Simulation summary

| crystal | system | method | remark | C_Q(⁷¹Ga) [MHz] | asymmetry ηQ of the quadrupole coupling tensor |
|---|---|---|---|---|---|
| amorphous-phase InGaZnO₄ | Ga atom (bonded to 4 O at 1.80 to 1.91 Å), pristine, quenched model 2 | r2SCAN meta-GGA | such values missed their lab check; a learned potential made the glass | 28.0 | 0.62 |